Simulation summary

formula & symmetry & functional & calculated E$_g$ [eV] \\
\hline
Y$_4$SiPTeSe & P2/m & TASK & 0.00 \\
ordered Cd$_{0.6}$Mg$_{0.4}$Se$_{0.8}$Te$_{0.2}$ & Imm2 & PBE0-1/3 & 2.84 \\